Simulation summary

| formula | space group | system | theory | remark | result |
|---|---|---|---|---|---|
| InB5P3As3 | Cm | neutral As vacancy (next to 4 B), 36-atom cell | TPSS | - | near-Fermi-level density of states (DOS, window half-width ≈ 0.4 eV) 0.169 states/eV per atom |
| In-Sn compound InSn3 | I4/mmm | - | HSE03 | - | near-Fermi-level density of states (DOS, window half-width ≈ 0.4 eV) 0.486 states/eV per atom |
| titanium manganese telluride (Ti2MnTe6) | - | Cl_Te defect (next to 2 Mn and 1 Ti) in a sheet, site fraction 1/18 | DFT-PBEsol | - | near-Fermi-level density of states (DOS, window half-width ≈ 0.4 eV) 0.582 states/eV per atom; spin polarization near EF -10.27 %; total magnetic moment per cell 7.721 μB; maximum local spin moment 2.871 μB |
| Pd-Ni-Sn compound Pd6NiSn | P4/mmm | - | SOGGA | doubtful: the average over energy may be far from the value at the Fermi level itself, and can even change the other way | near-Fermi-level density of states (DOS, window half-width ≈ 0.4 eV) 1.319 states/eV per atom |
| CGe5Si2 | Cmm2 | Ge_C^{×} defect, 32-atom supercell | DFT (LDA) | - | near-Fermi-level density of states (DOS, window half-width ≈ 0.4 eV) 0.066 states/eV per atom |
| Ti-In-Sn compound Ti12In3Sn | Pmmm | Cd_In defect (site 1 of 2), site fraction 1/6 | DFT (LDA) | - | near-Fermi-level density of states (DOS, window half-width ≈ 0.4 eV) 1.444 states/eV per atom |
| Co-Al compound Co7Al | Fm-3m | V_Al^{×} defect, 32-atom supercell | DFT (LDA) | - | near-Fermi-level density of states (DOS, window half-width ≈ 0.4 eV) 1.507 states/eV per atom; spin polarization near EF -50.47 %; total magnetic moment per cell 39.7 μB; maximum local spin moment 1.528 μB |
| Ba2FeO9Sn2Sr | P3m1 | - | HISS | - | near-Fermi-level density of states (DOS, window half-width ≈ 0.4 eV) 0.075 states/eV per atom; spin polarization near EF 99.98 %; maximum local spin moment 3.875 μB |
| V-Pd compound V3Pd2 | I4/mmm | - | rev-vdW-DF2 | - | near-Fermi-level density of states (DOS, window half-width ≈ 0.4 eV) 0.908 states/eV per atom |
| hafnium tungsten molybdenum silicide (HfWMo2Si8) | Cmmm | V_Si^{×} defect (next to 1 Hf, 4 Mo and 5 Si), 24-atom supercell | DFT-r2SCAN | - | near-Fermi-level density of states (DOS, window half-width ≈ 0.4 eV) 0.369 states/eV per atom |
| Ti-W-Zn compound Ti5WZn2 | I4/mmm | Hf_Ti defect (next to 8 Ti, 2 W and 4 Zn), site fraction 1/20 | DFT-r2SCAN | - | near-Fermi-level density of states (DOS, window half-width ≈ 0.4 eV) 1.194 states/eV per atom |
| C3NTi4 | Pm-3m | S_N defect, site fraction 1/4 | SCAN | - | near-Fermi-level density of states (DOS, window half-width ≈ 0.4 eV) 0.253 states/eV per atom |